Simulation summary

With DFT-PBEsol, we obtain for HfOsSi in P-62m (remark: not checked against measurements; the lattice has imaginary phonons at 295 K in one or more functionals) a ballistic conductance per unit area across the (0001) plane of 0.825 ×10¹⁵ S/m², a ballistic conductance per unit area across the (10-10) plane of 0.271 ×10¹⁵ S/m², a ballistic conductance per unit area across the (11-20) plane of 0.268 ×10¹⁵ S/m², a ballistic conductance per unit area across the (10-11) plane of 0.724 ×10¹⁵ S/m² and a mean ballistic G/A, averaged over all planes of 0.523 ×10¹⁵ S/m².

Calculations on gaseous HfF3Cl⁻ (doublet, anion of: chlorotrifluorohafnium) with ωB97X-D3(BJ) yield a zero point energy (ZPE) of 0.159 eV, a lowest harmonic frequency of 57 cm⁻¹ and a highest harmonic vibrational frequency of 569 cm⁻¹.